Calculated properties

Q: What does ωB97M(2)//PBE0-D3(BJ) give for the gas-phase reaction SnCl2 + NH3 → SnCl(NH2) + HCl (remark: not checked against measurements)?
A: The ΔH(298 K) of reaction is 75.3 kJ mol⁻¹.

Q: What does optB88-vdW//PBE0-D3(BJ) give for the gas-phase reaction CH3C(O)CHCO → OCCHCO + CH3 (remark: not checked against measurements)?
A: The enthalpy change for the reaction at 298 K is 324.2 kJ mol⁻¹.

Q: What does CCSD(T)//PBE0-D3(BJ) give for the gas-phase reaction Ir(Me-amd)(CO)2 → Ir(CO)2 + Me-amd (Me-amd: N,N'-dimethylacetamidinate) (remark: not checked against measurements; spin-orbit coupling is treated only roughly; the program warned about an electronic state)?
A: The enthalpy change for the reaction at 298 K is 442.2 kJ mol⁻¹.

Task: estimate the PBE0-D3(BJ) result for the gas-phase reaction Ru(iPr-amd)2 + H2O → Ru(OH)(iPr-amd) + HiPr-amd (iPr-amd: N,N'-diisopropylacetamidinato) (remark: not checked against measurements).
Answer: ΔH(298 K) of reaction 114.9 kJ mol⁻¹ and ΔS(298 K, 1 bar) for the reaction 85 J/(mol K)

Task: estimate the PW6B95-D3(BJ)//ωB97X-D3(BJ) result for the gas-phase silylation Ir(Me-amd)(CO)2 + SiH4 → Ir(SiH3)(CO)2 + HMe-amd (HMe-amd: N,N'-dimethylacetamidine, Me-amd: N,N'-dimethylacetamidinate) (remark: not checked against measurements).
Answer: molar reaction enthalpy ΔrH at T = 298 K 107.1 kJ mol⁻¹

Task: estimate the ωB97M-V//ωB97X-D3(BJ) result for the insertion CuI(g) + SiH2(g) → Cu(SiH2I)(g) (remark: this method missed its lab check on transition metals' reaction enthalpies).
Answer: molar reaction enthalpy ΔrH at T = 298 K -199.1 kJ mol⁻¹, reaction Gibbs energy ΔrG at 100 °C and 1 bar -147.7 kJ mol⁻¹, reaction Gibbs energy ΔrG at 200 °C and 1 bar -133.6 kJ mol⁻¹, reaction Gibbs energy ΔrG at 300 °C and 1 bar -119.5 kJ mol⁻¹ and reaction Gibbs energy ΔrG at 400 °C and 1 bar -105.6 kJ mol⁻¹

Q: What does r²SCAN+rVV10//PBE0-D3(BJ) give for the gas-phase reaction Al(CH3CH(CH2)CH3)2(CH3O) → Al(CH3O) + CH3CH(CH3)CH2CH2CH(CH3)CH3 (remark: not checked against measurements)?
A: The enthalpy change for the reaction at 298 K is 96.6 kJ mol⁻¹.

Q: What does r²SCAN-D4//ωB97X-D3(BJ) give for the reaction ZrCl4(g) + SiHCl3(g) → Zr(SiCl3)Cl3(g) + HCl(g) (remark: not checked against measurements)?
A: The molar reaction enthalpy ΔrH at T = 298 K is 192.3 kJ mol⁻¹.

Q: What does ωB97M-V//ωB97X-D3(BJ) give for the gas-phase ligand exchange Ni(CH2CHCH2)Cp + SiH3N(CH3)2 → Ni(N(CH3)2)Cp + SiH3CH2CHCH2 (remark: not checked against measurements)?
A: The molar reaction enthalpy ΔrH at T = 298 K is 87.4 kJ mol⁻¹, the reaction Gibbs energy ΔrG at 100 °C and 1 bar is 73.6 kJ mol⁻¹, the reaction Gibbs energy ΔrG at 200 °C and 1 bar is 70.4 kJ mol⁻¹, the reaction Gibbs energy ΔrG at 300 °C and 1 bar is 67.3 kJ mol⁻¹ and the reaction Gibbs energy ΔrG at 400 °C and 1 bar is 64.2 kJ mol⁻¹.

Q: What does PW6B95-D3(BJ)//ωB97X-D3(BJ) give for the insertion InF3(g) + SiCl2(g) → In(SiCl2F)F2(g)?
A: The molar reaction enthalpy ΔrH at T = 298 K is -279.0 kJ mol⁻¹.

Q: What does ωB97M-V//PBE0-D3(BJ) give for the gas-phase reaction Zr(OMe)3(OEt) → ZrH(OMe)3 + MeCHO (remark: not checked against measurements)?
A: The ΔH(298 K) of reaction is 225.4 kJ mol⁻¹, the ΔG (298 K, 1 bar) is 178 kJ mol⁻¹, the ΔG (500 K, 1 bar) is 142 kJ mol⁻¹ and the ΔG (700 K, 1 bar) is 105 kJ mol⁻¹.

Q: What does PBE0-D3(BJ)//ωB97X-D3(BJ) give for the gas-phase reaction HfI4 + cyclo[OSiH2OSiH2OSiH2OSiH2] → Hf(OSiH2OSiH2OSiH2OSiH2I)I3 (second reactant: a molecular model of a siloxane ring of four Si; surface modeled: silica) (remark: not checked against measurements; the new group bends back onto the metal, which a surface may not allow; the bond is only partly broken in the product)?
A: The molar reaction enthalpy ΔrH at T = 298 K is -3.5 kJ mol⁻¹.

Task: estimate the CCSD(T)//PBE0-D3(BJ) result for the gas-phase reaction LaF3 + NH3 → LaF2(NH2) + HF (remark: not checked against measurements).
Answer: ΔH(298 K) of reaction 131.7 kJ mol⁻¹

Task: estimate the CCSD(T)//ωB97X-D3(BJ) result for the gas-phase protolysis TaBr5 + HCOOH → Ta(HCOO)Br4 + HBr (remark: the same calculation in ωB97M-V missed its lab check on transition metals' reaction enthalpies).
Answer: molar reaction enthalpy ΔrH at T = 298 K -29.7 kJ mol⁻¹

Task: estimate the r²SCAN+rVV10//PBE0-D3(BJ) result for the gas-phase reaction Al(N(CH3)2)F2 → AlHF2 + CH3NCH2 (remark: not checked against measurements).
Answer: enthalpy change for the reaction at 298 K 184.4 kJ mol⁻¹

Q: What does ωB97M-V//PBE0-D3(BJ) give for the gas-phase reaction cyclo[CH2CHCHCH2CHCHCHCH] → cyclo[CHCHCHCHCHCHCHCH] + H2 (remark: not checked against measurements)?
A: The enthalpy change for the reaction at 298 K is 100.3 kJ mol⁻¹.